Simulation summary

According to r²SCAN+rVV10//rev-vdW-DF2, H2O* + Br* → HBr* + OH* on Mo(110) (remark: not checked against measurements) has a ΔE_rxn (species adsorbed separately) of 1.20 eV.

According to optB88-vdW//r²SCAN+rVV10, the reaction WCl5 → WCl4* + Cl* on bare copper(111) (surface cell area 0.88 nm²) (remark: not checked against measurements) has an adsorbed-product state energy with respect to the isolated reactants of -2.16 eV.

According to rev-vdW-DF2//r²SCAN+rVV10, the reaction O-SiH2(NEt2)* → O-SiH2(NHEt)* + CH2=CH2 (alkene elimination; following O-H* + SiH2(NEt2)2 → O-SiH2(NEt2)* + HNEt2; the grafted Si is bonded to one O of the surface) on α-cristobalite SiO2(101) terminated by 4.9 non-geminal single silanol groups per nm² (1.63 nm² supercell) (remark: not checked against measurements) has an overall reaction energy, products separated of 0.83 eV, a reaction energy with products still adsorbed of 0.90 eV and a desorption energy of the gaseous product of -0.07 eV.

At the optB88-vdW//rev-vdW-DF2 level, the reaction C2H2* → 2 CH* on Si-terminated C49-TiSi2(021) (axes a < c < b) (remark: not checked against measurements) shows a ΔE_rxn (species adsorbed separately) of -0.75 eV.

At the optB88-vdW//rev-vdW-DF2 level, the reaction Ti(HN(CH3)2)(N(CH3)2)(NH)* → Ti(N(CH3)2)(NH)* + HN(CH3)2* on N/Ti-terminated TiN(100) (remark: this method puts whole depositions too far uphill) shows a ΔE_rxn (species adsorbed separately) of 0.10 eV.

At the rev-vdW-DF2 level, the elementary step C2H4* → 2CH2* on the W(110) surface (remark: not checked against measurements) shows a ΔE_rxn (species adsorbed separately) of -0.39 eV.

According to r²SCAN+rVV10//rev-vdW-DF2, the reaction Ru(Me-amd)2(CO)2* + O* → Ru(Me-amd)(CO)2* + CH3NC(CH3)(O)NCH3* on Ru(10-11) (Me-amd: N,N'-dimethylacetamidinate) (remark: this method puts whole depositions too far uphill) has a ΔE_rxn (species adsorbed separately) of -0.04 eV.

According to optB88-vdW//r²SCAN+rVV10, the reaction O-H* + HfCl4 → O-HfCl3* + HCl at a full inhibitor layer of hexanethiol (bound by HexSH + OH* → C6H13S* + H2O; 4.2 per nm²) on a-HfO2 slab with 6.7 surface OH per nm² (surface cell area 1.19 nm²) (remark: not checked against measurements; one patch of a glass that a learned potential made; the separated products may be too high) has a reaction energy to the fully separated products, referenced to the separated reactants of 0.20 eV.

At the rev-vdW-DF2//r²SCAN+rVV10 level, the reaction C2H3O2* + H* → AcOH at a full inhibitor layer of acetic acid (bound by AcOH + OH* → C2H3O2* + H2O; 5.4 per nm²) on a-Al2O3 slab with 7.2 surface OH per nm² (surface cell area 1.11 nm²) (remark: r2SCAN+rVV10 missed its lab check on layers' densities and losses; one patch of a glass that a learned potential made; the slab has a lower form) shows a heat of reaction at the DFT energy level (ΔE), to adsorbed products of 1.23 eV.

At the HSE06-D3(BJ)//r²SCAN+rVV10 level, the etch step (*Si)2(*SiCl)GeCl → the surface without it + GeCl2(g) (GeCl2 leaving, with its neighbour's Cl; Ge in place of the reacting Si atom) on Si(100)-(2×1), with one Cl on each dimer atom (1.18 nm² cell) (remark: not checked against measurements) shows a ΔE of reaction to fully separated products, at the best site located of 5.26 eV.

At the rev-vdW-DF2 level, the reaction Ta(N(CH3)2)3(NH3)* → Ta(HN(CH3)2)(N(CH3)2)2(NH2)* on N-terminated ε-TaN(10-11) (remark: this method puts whole depositions too far uphill) shows a ΔE_rxn (species adsorbed separately) of -0.28 eV.

According to r²SCAN+rVV10, the reaction O-H* + Si(nPr)(OMe)3 → O-Si(nPr)(OMe)2* + MeOH (Si(nPr)(OMe)3 = trimethoxy(propyl)silane) on a-TiO2 slab with 4.1 surface OH per nm² (surface cell area 1.46 nm²) (remark: not checked against measurements; one patch of a glass that a learned potential made) has an adsorbed-product state energy with respect to the isolated reactants of -0.82 eV, a reaction energy to the fully separated products, referenced to the separated reactants of -0.36 eV, an overall reaction energy, separated reactants to separated products (annealed surface) of -0.53 eV and a desorption energy of the gaseous by-product of 0.46 eV.

According to rev-vdW-DF2, *CH3C(O)N → *CH3CO + *N over Ni(111) (remark: not checked against measurements) has a ΔE_rxn (species adsorbed separately) of 0.35 eV.

At the r²SCAN+rVV10//rev-vdW-DF2 level, the reaction SiCl3CH3* → SiCl2CH3* + Cl* on Ir(111) (remark: not checked against measurements) shows a ΔE_rxn (species adsorbed separately) of -1.62 eV.

At the optB88-vdW//rev-vdW-DF2 level, the reaction Rh(acac)(CO)2* + O* → Rh(CH3C(O)CHC(CH2)O)(CO)2* + OH* on Rh(211) (acac: acetylacetonate) (remark: this method puts whole depositions too far uphill) shows a ΔE_rxn (species adsorbed separately) of -0.31 eV.

According to RPBE//rev-vdW-DF2, the reaction cyclo[CH(SiI3)CHCHCHCH]* → cyclo[CH(SiI2)CHCHCHCH]* + I* on Si-terminated tetragonal MoSi2(112) (remark: not checked against measurements; the surface itself rearranges) has a ΔE_rxn (species adsorbed separately) of -0.92 eV.